Q: What does TPSS give for Pd$_4$Zr$_2$HfAs$_4$ [Pm, No. 6] (remark: doubtful: the average over energy may be far from the value at the Fermi level itself, and can even change the other way)?
A: The average DOS within approximately ±0.4 eV of the Fermi level is 0.238 states/eV per atom.

Q: What does PBEsol give for In$_2$S$_3$ (diindium trisulfide) [P2$_1$/m, No. 11]?
A: The shear modulus (VRH average) is 15.37 GPa, the Hill-averaged Young's modulus is 40.62 GPa, the Poisson's ratio from the Hill-averaged bulk and shear moduli is 0.322, the longitudinal sound speed in the polycrystalline material is 3.525 km/s and the transverse elastic wave velocity in the polycrystal is 1.808 km/s.

Task: estimate the SevenNet-0 (machine-learned potential) result for AlZnCuBa [R3m, No. 160].
Answer: enthalpy of formation -0.24 eV per atom

Task: estimate the PET-OMat-S (machine-learned potential) result for Rb2KAu3Bi2 [R-3m] (+4.5% shear deformation between [0001] and [11-20]).
Answer: strain energy 1.436 meV atom⁻¹ and stress in shear 0.275 GPa

Task: estimate the BEEF-vdW result for Zn$_3$CoTi$_8$ [P4/mmm, No. 123].
Answer: total magnetic moment per atom 0.02 Bohr magnetons per atom

Q: What does r2SCAN give for VMnAl2 [P4/mmm] (remark: doubtful)?
A: The volume is 14.0 Å3/atom.

Task: estimate the PET-OMat-S (machine-learned potential) result for NiCu6 [R-3] (remark: without LO-TO splitting).
Answer: highest phonon wavenumber at q = 0 (without LO–TO splitting) 240 1/cm

Q: What does PBEsol give for Al$_5$Ta [R32, No. 155]?
A: The average DOS within approximately ±0.2 eV of the Fermi level is 0.215 states/eV per atom.